Q: What does HSE12 give for Cu₄Sb (#87)?
A: The lowest Γ-point phonon frequency excluding acoustic modes (imaginary reported as negative) is 97.64 cm-1.

Q: What does HISS give for CdPbS₃Sn (#156) (under biaxial strain of -0.75% in the (0001) plane)?
A: The lowest Γ-point phonon frequency excluding acoustic modes (imaginary reported as negative) is 20.78 cm-1.

Q: What does r2SCAN+rVV10 give for As₄BaGe₄Sr (#10) (using the BaSrGe₄P₄ cell parameters)?
A: The lowest Γ-point phonon frequency excluding acoustic modes (imaginary reported as negative) is 68.79 cm-1.

Task: estimate the GGA-PBEsol result for CdCu₂PbS₂Se₂ (#5) (shear strain of +1.2% between the [010] and [100] directions).
Answer: lowest Γ-point phonon frequency excluding acoustic modes (imaginary reported as negative) 52.20 cm-1

Task: estimate the GGA-PBEsol result for AsBaO₆SrY (#216).
Answer: lowest Γ-point phonon frequency excluding acoustic modes (imaginary reported as negative) -47.19 cm-1, mean clamped-ion dielectric constant 4.342, n_avg (long-wavelength limit, mean over directions) 2.084 and optical anisotropy Δn (n_e − n_o) 0.000

Task: estimate the PET-OMat-S (machine-learned potential) result for Ti2Zn2Sn (Cmmm).
Answer: lowest Γ-point phonon frequency excluding acoustic modes (imaginary reported as negative) 76.08 cm-1

Q: What does GGA-PBEsol give for W4C3 (R3m)?
A: The lowest Γ-point phonon frequency excluding acoustic modes (imaginary reported as negative) is 63.57 cm-1.

Q: What does PET-OMat-S (machine-learned potential) give for Ga₅InP₆ (#25)?
A: The lowest Γ-point phonon frequency excluding acoustic modes (imaginary reported as negative) is 58.79 cm-1, the isotropic average of the lattice thermal conductivity tensor at room temperature is 38.98 W/m·K and the average lattice thermal conductivity of the isotopically pure crystal at room temperature is 40.72 W/m·K.

Q: What does optB88-vdW give for K2SrCdCl6 (Fm-3m)?
A: The lowest Γ-point phonon frequency excluding acoustic modes (imaginary reported as negative) is -72.69 cm-1.

Task: estimate the HSE result for Ti4GaSn (P-6m2).
Answer: lowest Γ-point phonon frequency excluding acoustic modes (imaginary reported as negative) 102.2 cm-1

Task: estimate the PET-OMat-S (machine-learned potential) result for CoCu2In2 (P3m1).
Answer: lowest Γ-point phonon frequency excluding acoustic modes (imaginary reported as negative) 99.40 cm-1

Task: estimate the PET-OMat-S (machine-learned potential) result for Ta4N3 (I4/mmm).
Answer: lowest Γ-point phonon frequency excluding acoustic modes (imaginary reported as negative) 95.35 cm-1

Task: estimate the GGA-PBEsol result for LaSbO4 (C2/c).
Answer: lowest Γ-point phonon frequency excluding acoustic modes (imaginary reported as negative) 97.56 cm-1, mean clamped-ion dielectric constant 4.497 and n_avg (long-wavelength limit, mean over directions) 2.121

Q: What does PET-MAD-S 1.6 (machine-learned potential) give for F₃HgIn (#221)?
A: The lowest Γ-point phonon frequency excluding acoustic modes (imaginary reported as negative) is -100.2 cm-1.

Task: estimate the GGA-PBEsol result for MgCuAl (Imma) (at 20 GPa).
Answer: lowest Γ-point phonon frequency excluding acoustic modes (imaginary reported as negative) 120.3 cm-1

Task: estimate the DFT-LDA result for PdGaSn (F-43m).
Answer: lowest Γ-point phonon frequency excluding acoustic modes (imaginary reported as negative) 136.2 cm-1